Relaxed structures from a DFT study of an O vacancy near the interface of HfO2 on GaAs(110)

They can include metastable forms and reference structures, such as a clean host or a free molecule. Learned potentials proposed many of the starting structures, and made any amorphous part.

A periodic cell (As48Ga48H4Hf39O77, charge +1, net moment 1 μB), relaxed in r2SCAN:
216
Lattice="11.3358 0 0 0 12.0234 0 -0.0142 0.5917 27.5038" pbc="T T T"
Ga 8.204 2.266 0.129
As 1.256 0.108 0.304
As 6.895 4.374 0.29
Ga 2.842 2.049 0.433
As 1.324 4.04 0.429
Ga 8.689 10.386 0.494
Ga 8.495 6.168 0.638
Ga 2.67 10.16 0.584
As 1.303 8.083 0.722
As 7.339 8.326 0.651
Ga 2.629 6.025 0.808
Ga 5.845 0.186 2.203
As 9.817 2.175 2.198
Ga 0.019 0.228 2.405
As 4.297 2.116 2.416
Ga 5.657 4.171 2.421
As 4.314 10.24 2.379
Ga 11.307 4.087 2.462
As 4.321 6.205 2.507
Ga 5.701 8.238 2.506
As 9.95 6.139 2.562
As 9.962 10.252 2.558
Ga 11.252 8.2 2.701
Ga 8.514 2.152 4.309
As 1.433 0.207 4.426
As 7.08 0.165 4.351
Ga 2.916 2.156 4.445
As 1.464 4.148 4.41
As 7.081 4.143 4.422
Ga 2.867 10.234 4.408
Ga 2.855 6.181 4.492
Ga 8.472 6.151 4.508
As 7.104 8.191 4.498
Ga 8.496 10.216 4.507
As 1.468 8.203 4.554
As 9.927 2.173 6.34
Ga 5.687 0.165 6.371
Ga 0.026 4.166 6.398
Ga 5.682 4.161 6.445
As 4.255 10.2 6.432
Ga 0.018 0.18 6.45
As 4.274 2.159 6.472
As 4.279 6.173 6.488
As 9.937 6.17 6.466
Ga 0.014 8.184 6.528
Ga 5.671 8.196 6.478
As 9.945 10.191 6.486
Ga 8.512 2.171 8.353
As 1.458 4.175 8.383
As 7.089 4.168 8.45
Ga 2.834 10.2 8.446
As 7.115 12.172 8.363
Ga 2.842 2.152 8.466
Ga 2.866 6.177 8.498
Ga 8.509 6.174 8.46
As 1.45 8.17 8.506
As 7.094 8.189 8.474
Ga 8.54 10.175 8.494
As 1.409 12.191 8.485
As 9.974 2.188 10.334
Ga 5.671 12.175 10.335
Ga 0.064 4.181 10.367
Ga 5.625 4.162 10.435
As 4.239 2.138 10.477
As 4.258 6.192 10.528
As 9.935 6.156 10.452
Ga 0.055 8.126 10.52
Ga 5.646 8.216 10.454
As 10 10.141 10.5
As 4.202 10.201 10.469
Ga 0.018 12.193 10.532
Ga 8.492 2.261 12.246
As 7.284 12.163 12.195
As 1.523 4.145 12.338
Ga 8.381 6.191 12.348
As 7.024 4.174 12.432
As 7.02 8.206 12.46
Ga 8.562 10.097 12.47
Ga 2.75 10.198 12.497
Ga 2.915 2.106 12.575
As 1.461 8.102 12.562
As 1.367 12.211 12.63
Ga 2.966 6.122 12.655
Ga 5.7 12.067 13.928
As 10.004 2.308 14.204
Ga 11.322 4.459 14.152
As 9.666 6.207 14.401
Ga 11.169 8.17 14.382
As 4.162 10.212 14.425
Ga 5.685 4.134 14.512
Ga 5.647 8.226 14.513
As 4.362 2.027 14.553
Ga 11.137 12.212 14.608
As 9.781 10.182 14.663
As 4.295 6.162 14.766
H 8.955 2.349 15.296
O 1.149 5.014 15.443
O 6.527 11.65 15.607
H 6.58 8.466 15.74
O 7.022 4.096 15.946
O 0.388 7.983 16.298
O 0.116 0.733 16.493
Hf 4.439 11.934 16.6
Hf 8.307 5.576 16.704
Hf 1.56 6.251 16.805
O 8.588 7.853 17.142
Hf 10.138 8.976 17.214
O 9.054 3.789 17.315
O 3.167 1.269 17.437
O 6.518 6.281 17.413
Hf 7.306 11.573 17.381
O 5.924 1.158 17.468
O 2.754 10.82 17.48
Hf 6.936 2.858 17.627
O 3.215 7.526 17.622
O 8.568 1.275 17.718
Hf 10.386 2.307 17.653
O 2.894 4.945 17.723
O 5.114 3.778 17.848
O 5.397 10.499 17.781
O 9.138 10.656 17.878
Hf 4.627 5.983 17.99
Hf 1.424 12.353 17.989
O 0.243 5.53 18.052
O 1.107 2.485 18.195
Hf 3.243 3.076 18.405
Hf 3.691 9.324 18.467
O 8.714 5.954 18.715
Hf 7.379 7.543 18.925
O 10.601 7.98 19.007
O 10.874 0.836 19.102
O 5.258 7.758 19.217
O 7.256 11.789 19.475
Hf 10.535 5.96 19.61
O 7.18 3.221 19.666
O 10.417 3.399 19.663
Hf 9.305 11.737 19.676
O 7.658 9.273 19.809
O 2.085 9.144 19.853
O 1.977 0.715 19.971
O 4.359 2.174 20.046
O 4.93 5.245 19.955
O 2.248 3.78 20.062
O 4.195 10.348 20.213
Hf 0.739 2.416 20.455
Hf 0.147 9.015 20.474
Hf 6.266 10.464 20.625
O 7.237 6.828 20.827
Hf 8.793 3.411 20.948
O 8.948 1.261 21.01
Hf 5.547 3.484 20.958
O 0.66 6.483 21.006
O 10.172 10.531 21.04
O 9.426 5.296 21.211
Hf 3.502 0.626 21.257
Hf 5.242 6.782 21.282
O 3.273 7.095 21.418
Hf 2.244 5.204 21.549
O 5.433 12.107 21.583
O 10.003 8.004 21.731
Hf 3.121 9.186 21.745
O 5.287 8.825 21.873
O 0.164 1.301 22.098
O 0.863 3.732 22.105
O 7.23 4.359 22.122
O 4.111 4.342 22.222
O 1.144 8.897 22.288
O 7.552 10.855 22.299
O 2.875 1.922 22.566
Hf 8.186 6.282 22.584
O 3.057 11.083 22.562
O 5.92 2.337 22.69
Hf 9.194 9.588 22.766
Hf 9.673 0.928 22.922
O 9.328 3.019 22.878
Hf 0.188 7.238 23.131
O 5.872 6.518 23.191
O 1.769 5.896 23.381
O 7.739 8.283 23.35
Hf 6.255 12.287 23.382
O 9.986 6.033 23.63
Hf 0.937 2.456 23.756
O 10.038 11.155 23.8
Hf 4.22 3.077 23.943
Hf 5.793 8.656 23.918
O 3.532 8.839 23.936
O 7.898 1.154 24.047
Hf 7.592 3.207 24.024
O 10.251 8.604 24.211
O 5.548 10.619 24.281
O 4.586 0.973 24.452
O 7.804 5.346 24.494
O 10.722 1.465 24.641
Hf 3.417 11.396 24.561
O 1.728 12.457 24.664
O 2.429 3.231 24.835
O 4.005 5.064 24.779
O 0.181 4.231 24.9
O 5.908 3.544 25.013
Hf 5.815 5.698 25.225
O 0.884 7.275 25.187
Hf 2.037 5.265 25.309
O 0.965 9.88 25.335
Hf 9.81 5.087 25.405
Hf -0.01 11.679 25.423
O 5.669 7.639 25.571
Hf 2.561 8.551 25.681
O 8.805 3.374 25.786
Hf 10.732 8.587 26.125
O 3.432 10.325 26.311
O 3.12 6.777 26.425
O 9.741 6.792 26.577
O 10.019 10.445 26.61
H 3.88 2.617 26.779
H 6.422 8.898 26.961
As 7.028 0.706 27.497

A periodic cell (As48Ga48H4Hf39O77), relaxed in r2SCAN:
216
Lattice="11.3358 0 0 0 12.0234 0 -0.0142 0.5917 27.5038" pbc="T T T"
Ga 8.21 2.256 0.11
As 1.254 0.097 0.306
As 6.896 4.358 0.282
Ga 2.841 2.036 0.437
As 1.331 4.027 0.438
Ga 8.691 10.363 0.492
Ga 8.499 6.147 0.631
As 7.338 8.306 0.648
Ga 2.661 10.142 0.576
As 1.299 8.066 0.724
Ga 2.632 6.015 0.802
Ga 5.85 0.177 2.201
As 9.818 2.168 2.195
Ga 0.021 0.222 2.404
As 4.303 2.109 2.418
Ga 5.664 4.164 2.414
As 4.314 10.232 2.371
Ga 11.311 4.077 2.461
As 4.325 6.197 2.504
Ga 5.702 8.23 2.502
As 9.952 6.13 2.561
As 9.964 10.243 2.559
Ga 11.255 8.191 2.7
Ga 8.519 2.151 4.305
As 1.437 0.206 4.426
As 7.084 0.163 4.351
Ga 2.922 2.154 4.444
As 1.468 4.147 4.41
As 7.084 4.141 4.42
Ga 2.873 10.233 4.403
Ga 8.477 6.149 4.506
Ga 2.861 6.18 4.489
As 7.108 8.19 4.495
Ga 8.502 10.215 4.507
As 1.472 8.201 4.553
As 9.933 2.178 6.338
Ga 5.694 0.17 6.373
Ga 0.033 4.171 6.399
Ga 5.688 4.166 6.444
As 4.259 10.204 6.428
Ga 0.025 0.186 6.45
As 4.279 2.164 6.472
As 4.284 6.179 6.486
As 9.942 6.176 6.465
Ga 0.022 8.189 6.53
Ga 5.677 8.201 6.476
As 9.952 10.196 6.486
Ga 8.52 2.182 8.354
As 1.464 4.186 8.384
As 7.096 4.179 8.447
Ga 2.841 10.212 8.445
As 7.121 12.183 8.366
Ga 2.851 2.164 8.469
Ga 2.873 6.19 8.5
Ga 8.516 6.186 8.461
As 1.454 8.182 8.511
As 7.101 8.202 8.47
Ga 8.549 10.187 8.497
As 1.416 12.203 8.484
As 9.981 2.204 10.332
Ga 5.682 12.193 10.343
Ga 0.069 4.2 10.37
Ga 5.635 4.181 10.437
As 4.246 2.157 10.478
As 4.266 6.21 10.526
As 9.938 6.175 10.453
Ga 0.061 8.144 10.53
Ga 5.654 8.235 10.454
As 4.208 10.219 10.466
As 10.004 10.161 10.5
Ga 0.028 12.209 10.536
Ga 8.501 2.285 12.249
As 7.287 12.188 12.207
As 1.529 4.176 12.335
As 7.035 4.2 12.431
Ga 8.391 6.219 12.358
As 7.033 8.236 12.452
Ga 8.582 10.126 12.487
Ga 2.745 10.211 12.491
Ga 2.915 2.135 12.576
As 1.46 8.118 12.571
As 1.373 12.234 12.629
Ga 2.977 6.15 12.66
Ga 5.678 12.106 13.926
As 10.023 2.348 14.196
Ga -0.004 4.509 14.154
As 9.672 6.248 14.412
Ga 11.179 8.207 14.416
As 4.161 10.234 14.408
Ga 5.697 4.171 14.515
Ga 5.66 8.257 14.507
As 4.353 2.072 14.553
Ga 11.125 12.233 14.605
As 9.791 10.199 14.664
As 4.311 6.194 14.761
H 8.973 2.394 15.286
O 1.177 5.09 15.417
O 6.47 11.693 15.608
H 6.609 8.49 15.724
O 7.028 4.141 15.943
O 0.396 8.032 16.316
O 0.098 0.752 16.481
Hf 4.404 11.949 16.605
Hf 8.323 5.628 16.73
Hf 1.544 6.278 16.836
O 8.626 7.893 17.214
O 9.062 3.838 17.314
Hf 10.193 9.046 17.32
O 3.122 1.259 17.439
O 6.523 6.308 17.43
Hf 7.267 11.65 17.386
O 5.866 1.217 17.477
O 2.727 10.811 17.466
O 8.524 1.342 17.637
Hf 10.373 2.336 17.643
Hf 6.924 2.894 17.613
O 3.217 7.53 17.64
O 2.879 4.957 17.733
O 9.04 10.703 17.744
O 5.091 3.815 17.837
O 5.363 10.531 17.783
O 0.211 5.505 18.028
Hf 4.627 5.984 18.006
Hf 1.363 12.318 18.004
O 1.089 2.485 18.196
Hf 3.228 3.069 18.395
Hf 3.672 9.344 18.474
O 8.714 5.967 18.745
Hf 7.404 7.569 18.941
O 10.672 7.925 19.028
O 10.839 0.871 19.084
O 5.274 7.783 19.233
O 7.29 11.767 19.472
Hf 10.546 5.922 19.632
Hf 9.39 11.607 19.603
O 7.159 3.226 19.655
O 10.416 3.421 19.662
O 2.075 9.154 19.856
O 7.739 9.283 19.864
O 1.961 0.708 19.969
O 4.353 2.166 20.04
O 4.912 5.244 19.974
O 2.242 3.759 20.06
O 4.193 10.36 20.216
Hf 0.726 2.401 20.448
Hf 0.099 9.114 20.42
Hf 6.285 10.471 20.624
O 7.236 6.82 20.834
Hf 8.783 3.358 20.928
O 8.974 1.228 20.962
Hf 5.537 3.472 20.971
O 0.653 6.383 21.049
Hf 3.504 0.6 21.238
O 9.407 5.259 21.214
O 10.144 10.604 21.187
Hf 5.24 6.805 21.268
O 3.263 7.08 21.42
Hf 2.255 5.167 21.562
O 5.44 12.101 21.579
O 10.011 8.014 21.705
Hf 3.092 9.174 21.736
O 5.277 8.827 21.876
O 0.184 1.259 22.092
O 0.879 3.689 22.116
O 7.228 4.32 22.124
O 4.105 4.291 22.244
O 1.13 8.907 22.276
O 7.516 10.821 22.336
O 2.894 1.874 22.578
Hf 8.183 6.243 22.573
O 3.062 11.068 22.564
O 5.922 2.306 22.698
Hf 9.18 9.561 22.782
Hf 9.679 0.861 22.855
O 9.327 2.96 22.853
Hf 0.199 7.232 23.087
O 5.852 6.491 23.18
O 1.781 5.881 23.389
O 7.727 8.242 23.355
Hf 6.255 12.258 23.388
O 9.992 6.023 23.614
Hf 0.939 2.409 23.753
Hf 5.791 8.642 23.913
O 3.523 8.82 23.936
O 10 11.126 23.851
O 7.907 1.115 24.031
Hf 4.222 3.036 23.958
Hf 7.602 3.162 24.007
O 10.246 8.571 24.207
O 5.535 10.596 24.304
O 4.589 0.948 24.479
O 7.81 5.314 24.48
O 10.712 1.433 24.615
Hf 3.413 11.376 24.559
O 1.717 12.43 24.672
O 2.424 3.202 24.84
O 4.005 5.029 24.797
O 0.18 4.21 24.903
O 5.922 3.518 25.01
Hf 5.819 5.673 25.195
O 0.881 7.258 25.18
Hf 2.032 5.239 25.301
O 0.953 9.861 25.34
Hf 9.81 5.074 25.383
Hf 11.301 11.662 25.416
O 5.671 7.611 25.563
Hf 2.551 8.529 25.667
O 8.812 3.354 25.782
Hf 10.733 8.563 26.11
O 3.417 10.303 26.313
O 3.113 6.761 26.426
O 9.74 6.765 26.576
O 10.015 10.416 26.626
H 3.885 2.606 26.79
H 6.421 8.871 26.958
As 7.035 0.692 27.5

A periodic cell (As48Ga48H4Hf39O77, charge +2), relaxed in r2SCAN:
216
Lattice="11.3358 0 0 0 12.0234 0 -0.0142 0.5917 27.5038" pbc="T T T"
As 7.023 0.135 0.002
Ga 8.191 2.278 0.163
As 1.252 0.127 0.314
As 6.886 4.391 0.302
Ga 2.839 2.068 0.443
As 1.315 4.059 0.438
Ga 8.675 10.416 0.512
Ga 2.674 10.188 0.604
Ga 8.48 6.19 0.657
As 1.306 8.107 0.738
As 7.332 8.351 0.661
Ga 2.624 6.043 0.825
Ga 5.834 0.204 2.218
As 9.809 2.192 2.211
Ga 0.01 0.243 2.416
As 4.285 2.133 2.428
Ga 5.644 4.186 2.437
As 4.309 10.258 2.399
Ga 11.295 4.107 2.476
As 4.313 6.222 2.521
Ga 5.693 8.255 2.52
As 9.94 6.159 2.575
As 9.952 10.27 2.568
Ga 11.241 8.219 2.717
Ga 8.502 2.167 4.322
As 1.421 0.222 4.436
As 7.07 0.18 4.361
As 1.452 4.163 4.419
As 7.071 4.157 4.432
Ga 2.854 10.249 4.423
Ga 2.903 2.17 4.456
Ga 2.843 6.195 4.505
Ga 8.46 6.166 4.522
As 7.094 8.206 4.511
Ga 8.483 10.231 4.518
As 1.457 8.217 4.565
Ga 5.674 0.178 6.379
As 9.916 2.185 6.351
Ga 0.012 4.178 6.406
As 4.243 10.212 6.444
Ga 0.003 0.192 6.458
As 4.262 2.171 6.48
Ga 5.669 4.173 6.452
As 4.268 6.185 6.498
As 9.925 6.182 6.477
Ga -0.001 8.195 6.535
Ga 5.657 8.207 6.489
As 9.933 10.202 6.495
Ga 8.496 2.181 8.36
As 1.445 4.183 8.389
As 7.102 12.182 8.371
Ga 2.828 2.161 8.47
As 7.076 4.177 8.457
Ga 2.852 6.184 8.505
Ga 8.494 6.183 8.467
As 1.44 8.178 8.511
As 7.08 8.197 8.486
Ga 2.82 10.21 8.455
Ga 8.523 10.183 8.497
As 1.396 12.2 8.492
As 9.959 2.195 10.342
Ga 5.656 12.182 10.337
Ga 0.051 4.184 10.369
Ga 5.61 4.168 10.438
As 4.226 2.144 10.482
As 4.242 6.197 10.539
As 9.923 6.161 10.459
Ga 0.041 8.132 10.515
Ga 5.63 8.221 10.463
As 9.988 10.145 10.5
As 4.19 10.207 10.479
Ga 0.001 12.199 10.531
As 7.274 12.165 12.197
Ga 8.478 2.265 12.252
As 1.513 4.142 12.339
Ga 8.364 6.194 12.346
As 7.009 4.178 12.438
As 7.002 8.206 12.474
Ga 8.539 10.096 12.454
Ga 2.743 10.209 12.504
Ga 2.907 2.103 12.576
As 1.452 8.112 12.559
As 1.354 12.213 12.63
Ga 2.948 6.121 12.662
Ga 5.702 12.053 13.933
Ga 11.313 4.451 14.15
As 9.988 2.307 14.219
As 9.656 6.202 14.402
Ga 11.157 8.171 14.362
As 4.144 10.217 14.448
Ga 5.663 4.125 14.507
Ga 5.625 8.231 14.524
As 4.362 2.014 14.555
Ga 11.141 12.221 14.606
As 9.755 10.199 14.66
As 4.279 6.162 14.78
H 8.938 2.337 15.31
O 1.149 5.01 15.434
O 6.537 11.625 15.63
H 6.533 8.48 15.767
O 7.011 4.073 15.941
O 0.379 7.98 16.293
O 0.141 0.738 16.495
Hf 4.483 11.943 16.604
Hf 8.277 5.547 16.677
Hf 1.557 6.257 16.78
O 8.504 7.822 17.083
Hf 10.048 8.905 17.116
O 9.033 3.764 17.329
O 3.229 1.326 17.434
O 6.498 6.26 17.403
Hf 7.374 11.547 17.379
O 5.98 1.128 17.479
O 2.734 10.866 17.499
Hf 6.936 2.854 17.638
O 3.185 7.558 17.632
O 8.611 1.23 17.733
Hf 10.388 2.298 17.661
O 2.892 4.97 17.728
O 5.389 10.497 17.806
O 5.127 3.776 17.855
O 9.289 10.618 17.945
Hf 1.495 0.434 17.963
O 0.236 5.516 18.025
Hf 4.609 6.022 17.979
O 1.123 2.521 18.191
Hf 3.261 3.121 18.425
Hf 3.675 9.35 18.467
O 8.706 5.96 18.685
Hf 7.339 7.525 18.916
O 10.596 8.021 18.957
O 10.925 0.776 19.095
O 5.238 7.766 19.206
O 7.279 11.777 19.456
Hf 10.513 5.96 19.557
O 7.197 3.22 19.679
O 10.417 3.368 19.656
O 7.622 9.269 19.745
Hf 9.308 11.759 19.727
O 4.939 5.271 19.939
O 1.996 9.234 19.851
O 2.008 0.759 19.97
O 4.365 2.215 20.06
O 2.24 3.826 20.073
O 4.177 10.324 20.221
Hf 0.754 2.441 20.476
Hf 0.165 8.826 20.571
Hf 6.255 10.457 20.599
O 7.225 6.841 20.829
Hf 5.562 3.525 20.95
O 10.24 10.431 20.938
O 8.967 1.27 21.039
Hf 8.803 3.43 20.969
O 0.638 6.585 20.953
O 9.442 5.311 21.191
Hf 3.508 0.676 21.276
Hf 5.228 6.787 21.302
O 3.257 7.138 21.388
O 5.439 12.115 21.548
Hf 2.231 5.252 21.552
O 9.954 7.956 21.806
Hf 3.12 9.221 21.775
O 5.282 8.838 21.879
O 0.165 1.339 22.112
O 0.842 3.783 22.104
O 7.243 4.388 22.127
O 4.108 4.416 22.206
O 7.583 10.87 22.243
O 1.155 8.859 22.358
O 2.855 1.986 22.555
Hf 8.2 6.317 22.588
O 3.053 11.123 22.561
O 5.903 2.369 22.67
Hf 9.197 9.607 22.772
O 9.333 3.053 22.898
Hf 9.678 0.968 22.968
O 5.876 6.548 23.202
Hf 0.165 7.24 23.234
O 1.762 5.923 23.391
O 7.739 8.32 23.363
Hf 6.252 12.317 23.353
O 9.979 6.009 23.652
Hf 0.931 2.504 23.769
O 10.06 11.174 23.776
Hf 4.216 3.122 23.93
Hf 5.791 8.678 23.929
O 3.531 8.892 23.947
O 7.886 1.18 24.041
Hf 7.591 3.243 24.043
O 10.233 8.623 24.253
O 5.568 10.651 24.26
O 4.585 1 24.414
O 7.797 5.377 24.508
Hf 3.427 11.416 24.567
O 10.731 1.489 24.666
O 1.74 12.474 24.67
O 2.435 3.258 24.839
O 4.004 5.096 24.778
O 0.181 4.251 24.916
O 5.898 3.566 25.009
Hf 5.814 5.724 25.25
O 0.871 7.281 25.233
Hf 2.042 5.287 25.337
Hf 9.803 5.095 25.445
O 0.959 9.89 25.351
Hf 0.009 11.698 25.443
O 5.657 7.665 25.58
Hf 2.561 8.583 25.711
O 8.793 3.387 25.794
Hf 10.717 8.617 26.174
O 3.438 10.352 26.32
O 3.122 6.8 26.435
O 9.731 6.812 26.597
O 10.018 10.482 26.619
H 3.873 2.639 26.784
H 6.415 8.928 26.973

A periodic cell (As48Ga48H4Hf39O77, charge +2), relaxed in HSE06:
216
Lattice="11.3358 0 0 0 12.0234 0 -0.0142 0.5917 27.5038" pbc="T T T"
As 7.033 0.12 -0.002
Ga 8.201 2.265 0.156
As 1.26 0.114 0.308
As 6.899 4.379 0.293
Ga 2.849 2.052 0.434
As 1.328 4.044 0.433
Ga 8.686 10.4 0.497
Ga 2.684 10.177 0.594
Ga 8.495 6.176 0.654
As 1.316 8.094 0.734
As 7.34 8.334 0.655
Ga 2.636 6.028 0.815
Ga 5.846 0.19 2.209
As 9.816 2.179 2.2
Ga 0.017 0.23 2.409
As 4.297 2.118 2.419
Ga 5.654 4.172 2.427
As 4.319 10.246 2.392
Ga 11.306 4.092 2.469
As 4.325 6.21 2.514
Ga 5.703 8.242 2.513
As 9.954 6.144 2.571
As 9.958 10.257 2.559
Ga 11.248 8.207 2.716
Ga 8.513 2.154 4.314
As 1.43 0.21 4.428
As 7.08 0.168 4.353
Ga 2.915 2.156 4.447
As 1.464 4.149 4.411
As 7.081 4.144 4.423
Ga 2.865 10.239 4.415
Ga 2.854 6.182 4.496
Ga 8.47 6.153 4.516
As 7.105 8.193 4.503
Ga 8.493 10.219 4.512
As 1.471 8.206 4.559
As 9.926 2.173 6.343
Ga 5.685 0.166 6.372
Ga 0.023 4.166 6.397
Ga 5.68 4.16 6.445
As 4.254 10.201 6.437
Ga 0.014 0.18 6.451
As 4.273 2.159 6.473
As 4.279 6.172 6.49
As 9.936 6.17 6.47
Ga 0.011 8.183 6.528
Ga 5.667 8.195 6.481
As 9.945 10.19 6.487
Ga 8.508 2.17 8.353
As 1.457 4.172 8.381
Ga 2.831 10.199 8.448
As 7.115 12.17 8.363
Ga 2.839 2.149 8.464
As 7.087 4.166 8.452
Ga 2.864 6.172 8.498
Ga 8.505 6.171 8.46
As 1.452 8.167 8.503
As 7.092 8.186 8.477
Ga 8.535 10.172 8.49
As 1.406 12.189 8.486
As 9.971 2.186 10.336
Ga 5.668 12.171 10.329
Ga 0.063 4.175 10.361
Ga 5.62 4.157 10.432
As 4.237 2.132 10.477
As 9.934 6.15 10.453
As 4.254 6.189 10.532
Ga 0.054 8.119 10.507
Ga 5.641 8.212 10.453
As 10.002 10.133 10.492
As 4.2 10.199 10.473
Ga 0.012 12.189 10.527
Ga 8.488 2.259 12.245
As 7.294 12.154 12.183
As 1.529 4.133 12.329
Ga 8.374 6.184 12.338
As 7.016 4.168 12.435
Ga 8.553 10.081 12.445
As 7.011 8.195 12.466
Ga 2.753 10.199 12.497
Ga 2.915 2.09 12.57
As 1.464 8.101 12.55
As 1.361 12.203 12.627
Ga 2.962 6.111 12.654
Ga 5.723 12.034 13.921
Ga -0.003 4.45 14.142
As 10.002 2.308 14.21
As 9.669 6.197 14.393
Ga 11.172 8.168 14.354
As 4.158 10.21 14.438
As 4.381 1.993 14.538
Ga 5.672 4.111 14.508
Ga 5.634 8.221 14.515
As 9.768 10.192 14.649
Ga 11.15 12.22 14.6
As 4.288 6.151 14.772
H 8.963 2.342 15.313
O 1.159 5.011 15.429
O 6.534 11.618 15.63
H 6.547 8.465 15.762
O 7.011 4.06 15.948
O 0.384 7.979 16.284
O 0.149 0.743 16.487
Hf 4.486 11.945 16.595
Hf 8.281 5.532 16.672
Hf 1.57 6.256 16.772
O 8.506 7.804 17.074
Hf 10.048 8.887 17.108
O 9.025 3.744 17.33
O 3.231 1.33 17.422
O 6.507 6.244 17.407
Hf 7.366 11.53 17.379
O 5.986 1.115 17.476
O 2.74 10.87 17.496
Hf 6.937 2.841 17.643
O 3.196 7.551 17.628
O 8.616 1.212 17.745
Hf 10.388 2.282 17.658
O 2.902 4.965 17.718
O 5.386 10.493 17.793
O 5.131 3.769 17.864
O 9.287 10.601 17.934
Hf 1.502 0.44 17.956
O 0.249 5.528 18.021
Hf 4.616 6.01 17.975
O 1.123 2.515 18.191
Hf 3.263 3.118 18.423
Hf 3.678 9.348 18.457
O 8.719 5.949 18.673
Hf 7.347 7.507 18.906
O 10.598 8.014 18.953
O 10.936 0.765 19.081
O 5.245 7.745 19.2
O 7.287 11.76 19.453
Hf 10.522 5.949 19.552
O 7.196 3.207 19.682
O 10.421 3.361 19.651
O 7.603 9.256 19.725
Hf 9.313 11.757 19.711
O 2.001 9.233 19.848
O 4.934 5.264 19.943
O 2.018 0.767 19.961
O 4.363 2.214 20.06
O 2.239 3.828 20.064
O 4.189 10.3 20.211
Hf 0.759 2.44 20.468
Hf 0.168 8.818 20.564
Hf 6.259 10.445 20.599
O 7.23 6.829 20.821
O 0.641 6.577 20.948
O 10.237 10.422 20.923
O 8.982 1.26 21.031
Hf 8.805 3.422 20.962
Hf 5.561 3.521 20.952
O 9.44 5.303 21.182
Hf 3.513 0.677 21.274
Hf 5.235 6.793 21.284
O 3.265 7.13 21.388
O 5.439 12.106 21.54
Hf 2.242 5.243 21.553
O 9.967 7.957 21.8
Hf 3.12 9.214 21.769
O 5.281 8.833 21.878
O 0.17 1.342 22.104
O 0.859 3.773 22.098
O 7.246 4.373 22.12
O 4.108 4.396 22.207
O 7.581 10.854 22.239
O 1.159 8.849 22.347
O 3.058 11.118 22.543
O 2.859 1.977 22.56
Hf 8.197 6.305 22.582
O 5.903 2.36 22.669
Hf 9.203 9.601 22.765
O 9.329 3.042 22.889
Hf 9.687 0.966 22.962
O 5.885 6.546 23.187
Hf 0.165 7.233 23.225
Hf 6.256 12.308 23.343
O 1.763 5.92 23.384
O 7.745 8.312 23.35
O 9.975 6.01 23.647
Hf 0.945 2.491 23.759
O 10.062 11.17 23.764
Hf 4.22 3.105 23.932
Hf 5.799 8.67 23.919
O 3.532 8.913 23.948
O 7.891 1.171 24.025
Hf 7.595 3.231 24.039
O 10.237 8.618 24.244
O 5.576 10.643 24.251
O 4.591 0.981 24.4
O 7.8 5.362 24.496
Hf 3.439 11.392 24.554
O 10.746 1.477 24.653
O 1.747 12.447 24.664
O 2.437 3.253 24.835
O 4.008 5.082 24.773
O 0.186 4.252 24.91
O 5.903 3.563 25
Hf 5.816 5.713 25.234
O 0.873 7.277 25.224
Hf 2.043 5.277 25.327
Hf 9.806 5.089 25.434
O 0.958 9.874 25.353
Hf 0.018 11.685 25.433
O 5.668 7.654 25.564
Hf 2.558 8.574 25.711
O 8.798 3.382 25.786
Hf 10.723 8.605 26.164
O 3.439 10.342 26.312
O 3.12 6.791 26.423
O 9.737 6.801 26.59
O 10.022 10.471 26.608
H 3.887 2.618 26.772
H 6.428 8.882 26.962
